DFT results

According to HSE06, on the structure from r²SCAN+U, SrV10O15 (Cmce) has an optical permittivity ε$_{opt}$ of 7.02.

At the r²SCANh level, monoclinic SrCN$_2$ (No. 12) shows an optical permittivity ε$_{opt}$ of 3.00, a min. optical phonon freq. (Γ point) of 42 1/cm and a highest optical phonon frequency for q → 0 including the nonanalytic term of 2168 1/cm.

According to r²SCAN, rhombohedral Mg$_3$TaON$_3$ (No. 160) has an optical permittivity ε$_{opt}$ of 7.15, a min. optical phonon freq. (Γ point) of 163 1/cm, a highest optical phonon frequency for q → 0 including the nonanalytic term of 756 1/cm and an average frequency of the IR-active modes of 221 1/cm.

At the HSE level, Na3Li3Lu4O9 (P21/m) shows an optical permittivity ε$_{opt}$ of 3.19, a min. optical phonon freq. (Γ point) of 31 1/cm and a highest optical phonon frequency for q → 0 including the nonanalytic term of 792 1/cm.

At the r²SCAN level, ZnIn3AsS4 (P1) shows an optical permittivity ε$_{opt}$ of 6.41.

According to PBEsol+U, on the structure from r²SCAN+U, tetragonal CaCoTi$_2$O$_6$ (No. 137) has an optical permittivity ε$_{opt}$ of 7.04.

According to r²SCAN, rhombohedral BaTeO$_3$ (No. 160) has an optical permittivity ε$_{opt}$ of 4.46, a min. optical phonon freq. (Γ point) of 9 1/cm, a highest optical phonon frequency for q → 0 including the nonanalytic term of 702 1/cm and an average frequency of the IR-active modes of 84 1/cm.

At the r²SCANh level, InNbO4 (P2/c) shows an optical permittivity ε$_{opt}$ of 4.58, a min. optical phonon freq. (Γ point) of 121 1/cm and a highest optical phonon frequency for q → 0 including the nonanalytic term of 841 1/cm.

At the r²SCAN level, rhombohedral Al$_7$Si$_2$P$_7$ (No. 160) shows an optical permittivity ε$_{opt}$ of 8.24, a min. optical phonon freq. (Γ point) of 107 1/cm, a highest optical phonon frequency for q → 0 including the nonanalytic term of 508 1/cm and an average frequency of the IR-active modes of 437 1/cm.

At the r²SCAN level, orthorhombic Ba$_3$Zn$_7$O$_{10}$ (No. 47) shows an optical permittivity ε$_{opt}$ of 4.57, a min. optical phonon freq. (Γ point) of 31 1/cm, a highest optical phonon frequency for q → 0 including the nonanalytic term of 591 1/cm and an average frequency of the IR-active modes of 128 1/cm.

At the r²SCAN level, CaAlO(BO3) (Pccn) shows an optical permittivity ε$_{opt}$ of 2.55, a min. optical phonon freq. (Γ point) of 46 1/cm and a highest optical phonon frequency for q → 0 including the nonanalytic term of 1403 1/cm.

According to r²SCAN, monoclinic HBO$_2$ (No. 4) has an optical permittivity ε$_{opt}$ of 2.71, a min. optical phonon freq. (Γ point) of 136 1/cm and a highest optical phonon frequency for q → 0 including the nonanalytic term of 3282 1/cm.

At the r²SCAN level, trigonal Pb$_4$MgSeS$_4$ (No. 156) shows an optical permittivity ε$_{opt}$ of 9.63.

According to r²SCAN, orthorhombic Rb$_2$AuAs (No. 63) has an optical permittivity ε$_{opt}$ of 6.12.

At the r²SCAN level, tetragonal Ba$_3$Y$_2$O$_6$ (No. 139) shows an optical permittivity ε$_{opt}$ of 3.86, a min. optical phonon freq. (Γ point) of 41 1/cm, a highest optical phonon frequency for q → 0 including the nonanalytic term of 647 1/cm, an average frequency of the IR-active modes of 51 1/cm and a minimum eigenvalue of the static dielectric tensor of 21.2.

According to r²SCAN+U, UWO6 (R-3) has an optical permittivity ε$_{opt}$ of 6.41, a lowest optic-mode frequency ω$_{opt}$,min of 97 1/cm, a highest optical phonon frequency for q → 0 including the nonanalytic term of 956 1/cm, a highest principal index of refraction of 2.56 and a largest principal Born effective charge of W of 11.50 e.